Calculated properties

r²SCAN predicts that O4 Pd1 S1 in C2/c has a shear modulus of 12 GPa and a Young's modulus of 32 GPa.

r²SCAN gives Rh1 Ru1 in P-3m1 a shear modulus of 142 GPa and a Young's modulus of 370 GPa.

r²SCAN gives Cu1 K1 Se3 Zr1 in Cmcm a shear modulus of 23 GPa and a Young's modulus of 56 GPa.

PBEsol gives K1 La2 Te3 in P6_3/mmc a shear modulus of 17 GPa and a Young's modulus of 45 GPa.

r2SCAN+rVV10 gives Ni8 Sb4 Sn4 Zr7 in I-4m2 a shear modulus of 75 GPa and a Young's modulus of 187 GPa.

r²SCAN gives Hf9 N18 Zn8 in P3m1 a shear modulus of 78 GPa and a Young's modulus of 204 GPa.

r²SCAN predicts that Na3W7N12 in P-31m has a shear modulus of 144 GPa and a Young's modulus of 353 GPa.

r2SCAN+D4 predicts that Au2 Te6 Ti1 in P-3m1 has a shear modulus of 18 GPa and a Young's modulus of 46 GPa.

r²SCAN predicts that Hf7Ta2C6Te3 in P63/mcm has a shear modulus of 114 GPa and a Young's modulus of 282 GPa.

r²SCAN predicts that Gd4 La2 O9 in C2/m has a shear modulus of 56 GPa and a Young's modulus of 148 GPa.

r²SCAN gives Ir1 P1 Rh1 in F-43m a shear modulus of 101 GPa and a Young's modulus of 270 GPa.

r²SCAN predicts that GdH9C6O9 in P2_1 has a shear modulus of 14 GPa and a Young's modulus of 33 GPa.

r²SCAN predicts that CsPt2Ge2 in Imma has a shear modulus of 21 GPa and a Young's modulus of 53 GPa.

r²SCAN predicts that Al7 Co2 Mn2 in C2/m has a shear modulus of 84 GPa and a Young's modulus of 205 GPa.

r2SCAN+rVV10 gives Cs1 Ga1 Se3 in R-3 a shear modulus of 6 GPa and a Young's modulus of 16 GPa.

r²SCAN gives Mg1 O6 Y2 Zr1 in P2_1/c a shear modulus of 79 GPa and a Young's modulus of 204 GPa.

In the lab, Mg2GeO4 (spinel, Fd-3m) shows a shear modulus of 110 GPa (single crystal, 298 K). r²SCAN predicts that Mg2GeO4 in P4122 has a shear modulus of 86 GPa and a Young's modulus of 220 GPa.

r2SCAN+rVV10 predicts that As3 In1 Mg1 Sn1 in Imm2 has a shear modulus of 25 GPa and a Young's modulus of 65 GPa.

r²SCAN gives Ni1 Sc1 in Cmcm a shear modulus of 30 GPa and a Young's modulus of 82 GPa.

r²SCAN gives normal spinel Mg2TiO4 in Fd-3m a shear modulus of 89 GPa and a Young's modulus of 226 GPa.

r²SCAN predicts that B1 Ce1 N2 in R-3c has a shear modulus of 58 GPa and a Young's modulus of 154 GPa.

r2SCAN+rVV10 predicts that Lu2 Se4 Zn1 in P6_3mc has a shear modulus of 29 GPa and a Young's modulus of 75 GPa.

r²SCAN gives F1 H2 N1 Zn1 in Pmm2 a shear modulus of 10 GPa and a Young's modulus of 28 GPa.

r2SCAN+rVV10 gives Al1 Ga2 Pt2 in P3m1 a shear modulus of 66 GPa and a Young's modulus of 175 GPa.

r2SCAN+rVV10 gives O16 Re1 Tc3 Tl2 in P1 a shear modulus of 12 GPa and a Young's modulus of 30 GPa.

r²SCAN gives LaTaO4 in I41/amd a shear modulus of 36 GPa and a Young's modulus of 98 GPa.

r²SCAN predicts that Ir1 La4 O7 in C2/m has a shear modulus of 53 GPa and a Young's modulus of 139 GPa.

r2SCAN+rVV10 predicts that Au3 Pb7 Pt7 Sc3 Sn3 Th7 in R3m has a shear modulus of 44 GPa and a Young's modulus of 116 GPa.

r²SCAN gives Ca4Cu3Ga in Pm a shear modulus of 18 GPa and a Young's modulus of 46 GPa.

r²SCAN gives LaO(NO3) in Pcca a shear modulus of 30 GPa and a Young's modulus of 76 GPa.

r2SCAN+rVV10 predicts that As1 Sn2 Te1 in R-3m has a shear modulus of 13 GPa and a Young's modulus of 34 GPa.

r²SCAN gives Al4 Cu6 Se16 Zn7 in P1 a shear modulus of 30 GPa and a Young's modulus of 79 GPa.